First-principles data

Ga2RhMg3 [Immm, #71] (+2% uniaxial strain along [100], other dimensions held) was studied in optB86b-vdW, where its average DOS within approximately ±0.2 eV of the Fermi level equals 0.457 states/eV per atom.
A15 V3Pd [Pm-3n] was studied in BEEF-vdW, where its average DOS within approximately ±0.2 eV of the Fermi level equals 1.673 states/eV per atom.
Within DFT-r2SCAN, AlGa3Ca [I4mm, #107] (at 4 GPa) is found to have an average DOS within approximately ±0.2 eV of the Fermi level of 0.168 states/eV per atom.
Within DFT (LDA), Al2CuIr [Cmme, #67] is found to have an average DOS within approximately ±0.2 eV of the Fermi level of 0.085 states/eV per atom.
Within OFR2, Ti2W5 [R-3m] is found to have an average DOS within approximately ±0.2 eV of the Fermi level of 0.895 states/eV per atom.
Within HISS, ZnCu4Hf [F-43m, #216] is found to have an average DOS within approximately ±0.2 eV of the Fermi level of 0.101 states/eV per atom.
AlMoTi2N2 [Imm2, #44] (at 12 GPa) was studied in DFT-HSE06, where its average DOS within approximately ±0.2 eV of the Fermi level equals 0.408 states/eV per atom.
Within TM, Mo3TaW2 [P4mm, #99] (on the lattice of Ti2TaMo3) is found to have an average DOS within approximately ±0.2 eV of the Fermi level of 0.485 states/eV per atom.
Within MVS, NiMoTi2 [Fm-3m, #225] is found to have an average DOS within approximately ±0.2 eV of the Fermi level of 0.501 states/eV per atom and an average band velocity magnitude at E_F of 3.606 10⁵ m/s.
Within mBEEF, Al4Co3Ru [P4/mmm, #123] is found to have an average DOS within approximately ±0.2 eV of the Fermi level of 0.272 states/eV per atom.
Within HISS, AlNi3Ti2 [P4/mmm, #123] is found to have an average DOS within approximately ±0.2 eV of the Fermi level of 0.510 states/eV per atom.
MoV2TiSe6 [R3, #146] was studied in AM05 (remark: doubtful), where its average DOS within approximately ±0.2 eV of the Fermi level equals 0.662 states/eV per atom, its electron spin polarization in an energy window around E_F equals 45.13 % and its largest atomic spin magnetic moment equals 1.733 μB.
Within DFT-r2SCAN, MoIr5 [Cmmm] (on the lattice of CrIr5) is found to have an average DOS within approximately ±0.2 eV of the Fermi level of 0.658 states/eV per atom.
Within DFT-HSE06, Zn3Ni2Rh [P4/mmm, #123] is found to have an average DOS within approximately ±0.2 eV of the Fermi level of 0.238 states/eV per atom.
In4NPAs2 [R3m, #160] was studied in DFT-PBEsol, where its average DOS within approximately ±0.2 eV of the Fermi level equals 0.098 states/eV per atom.
Nb3Ru [Pm-3n] was studied in rSCAN, where its average DOS within approximately ±0.2 eV of the Fermi level equals 0.665 states/eV per atom.